According to PBEsol, a (110)-oriented tetragonal Ti<sub>2</sub>VSn surface (No. 123) (4.7 Å thick) has a mean distance to the nearest neighbour of 2.556 Å, a distance between the film's outermost nuclei of 3.276 Å and a shortest distance between two atoms of 2.455 Å.
According to r²SCAN, a (010)-oriented monoclinic Sc<sub>4</sub>AsTe<sub>4</sub> surface (No. 12) (6.0 Å thick) has a mean distance to the nearest neighbour of 2.740 Å, a distance between the film's outermost nuclei of 4.717 Å and a shortest distance between two atoms of 2.613 Å.
At the HSE06 level, the (001) surface of TiSiO4 (P-421m) (17.1 Å film) shows a mean distance to the nearest neighbour of 1.785 Å, a distance between the film's outermost nuclei of 15.40 Å and a shortest distance between two atoms of 1.721 Å.
According to HSE06, a (100)-oriented tetragonal In<sub>3</sub>Al<sub>2</sub>AsSb<sub>4</sub> surface (No. 119) (6.7 Å thick) has a mean distance to the nearest neighbour of 2.689 Å, a distance between the film's outermost nuclei of 5.184 Å and a shortest distance between two atoms of 2.455 Å.
At the HSE06 level, the (110) surface of KTlCl2 (Fm-3m) (5.3 Å film) shows a mean distance to the nearest neighbour of 3.115 Å, a distance between the film's outermost nuclei of 2.627 Å and a shortest distance between two atoms of 3.072 Å.
At the PBEsol level, the (110) surface of MnPtCuAl (F-43m) (10.6 Å film) shows a mean distance to the nearest neighbour of 2.554 Å, a distance between the film's outermost nuclei of 8.708 Å and a shortest distance between two atoms of 2.514 Å.
At the PBEsol level, a (001) film of IrNiO4 (about 10 Å thick (on the ordered crystal's own axes), with S for the outermost O) shows a mean distance to the nearest neighbour of 1.915 Å, a height between the outermost atoms of 10.16 Å and a distance from a replaced site to the nearest atom of the rest of the film of 2.127 Å.
According to r²SCAN, a (100)-oriented tetragonal Zr<sub>3</sub>Ir surface (No. 121) (13.3 Å thick) has a mean distance to the nearest neighbour of 2.671 Å, a distance between the film's outermost nuclei of 12.37 Å and a shortest distance between two atoms of 2.503 Å.
According to HSE06, a (010)-oriented double perovskite Ca<sub>2</sub>AlTaO<sub>6</sub> surface (5.4 Å thick) has a mean distance to the nearest neighbour of 1.913 Å, a distance between the film's outermost nuclei of 4.814 Å and a shortest distance between two atoms of 1.747 Å.
At the r²SCAN level, a (100)-oriented tetragonal Zr<sub>2</sub>Co<sub>2</sub>Al surface (No. 127) (6.9 Å thick) shows a mean distance to the nearest neighbour of 2.519 Å, a distance between the film's outermost nuclei of 5.611 Å and a shortest distance between two atoms of 2.454 Å.
At the r²SCAN level, a (10-10)-oriented hexagonal MgZr<sub>6</sub>Bi<sub>2</sub> surface (No. 189) (13.5 Å thick) shows a mean distance to the nearest neighbour of 2.917 Å, a distance between the film's outermost nuclei of 11.51 Å and a shortest distance between two atoms of 2.745 Å.
At the r²SCAN level, the (11-20) surface of AuCu5Sn6 (P-31m) (10.8 Å film) shows a mean distance to the nearest neighbour of 2.588 Å, a distance between the film's outermost nuclei of 9.283 Å and a shortest distance between two atoms of 2.518 Å.
According to r²SCAN, a (100)-oriented tetragonal Zr<sub>2</sub>AuAl<sub>2</sub> surface (No. 127) (13.1 Å thick) has a mean distance to the nearest neighbour of 2.678 Å, a distance between the film's outermost nuclei of 12.12 Å and a shortest distance between two atoms of 2.523 Å.
According to r²SCAN, a (100)-oriented tetragonal BaAg<sub>2</sub>Al<sub>2</sub> surface (No. 139) (8.9 Å thick) has a mean distance to the nearest neighbour of 2.767 Å, a distance between the film's outermost nuclei of 6.682 Å and a shortest distance between two atoms of 2.539 Å.
According to r²SCAN, a (001)-oriented orthorhombic MgInBr<sub>3</sub> surface (No. 62) (7.6 Å thick) has a mean distance to the nearest neighbour of 2.726 Å, a distance between the film's outermost nuclei of 6.458 Å and a shortest distance between two atoms of 2.617 Å.
At the HSE06 level, a (10-10)-oriented trigonal Cd<sub>6</sub>SSe<sub>5</sub> surface (No. 157) (12.8 Å thick) shows a mean distance to the nearest neighbour of 2.587 Å, a distance between the film's outermost nuclei of 11.14 Å and a shortest distance between two atoms of 2.530 Å.
At the r²SCAN level, a (110)-oriented cubic Pd<sub>2</sub>ZnIn surface (No. 225) (4.4 Å thick) shows a mean distance to the nearest neighbour of 2.643 Å, a distance between the film's outermost nuclei of 2.777 Å and a shortest distance between two atoms of 2.593 Å.
At the r²SCAN level, a (001)-oriented orthorhombic Nb<sub>2</sub>RhAu<sub>2</sub> surface (No. 71) (14.3 Å thick) shows a mean distance to the nearest neighbour of 2.757 Å, a distance between the film's outermost nuclei of 12.88 Å and a shortest distance between two atoms of 2.645 Å.
According to PBEsol, the (100) surface of Pr2O2Te (I4/mmm) (4.0 Å film) has a mean distance to the nearest neighbour of 2.376 Å, a distance between the film's outermost nuclei of 3.697 Å and a shortest distance between two atoms of 2.180 Å.
At the r²SCAN level, a (010)-oriented orthorhombic CsKPt<sub>2</sub>O<sub>4</sub> surface (No. 38) (12.7 Å thick) shows a mean distance to the nearest neighbour of 2.173 Å, a distance between the film's outermost nuclei of 10.37 Å and a shortest distance between two atoms of 1.951 Å.
According to PBEsol, a film with its surfaces parallel to the (10-10) planes of WRu<sub>5</sub> (film thickness ca. 8 Å, Miller–Bravais indices {11-20} in the hexagonal parent, Ir substitution at the outermost Ru positions) has a mean distance to the nearest neighbour of 2.631 Å, a height between the outermost atoms of 6.688 Å and a distance from a replaced site to the nearest atom of the rest of the film of 2.618 Å.
At the r²SCAN level, the (11-20) surface of Ba2SrZn2Ga2 (R-3m) (4.5 Å film) shows a mean distance to the nearest neighbour of 2.830 Å, a distance between the film's outermost nuclei of 4.264 Å and a shortest distance between two atoms of 2.532 Å.
At the r²SCAN level, the (110) surface of TaIr (P4/mmm) (8.1 Å film) shows a mean distance to the nearest neighbour of 2.754 Å, a distance between the film's outermost nuclei of 6.214 Å and a shortest distance between two atoms of 2.710 Å.
At the r²SCAN level, a (010)-oriented monoclinic IrPtGe<sub>2</sub> surface (No. 11) (3.7 Å thick) shows a mean distance to the nearest neighbour of 2.438 Å, a distance between the film's outermost nuclei of 2.611 Å and a shortest distance between two atoms of 2.425 Å.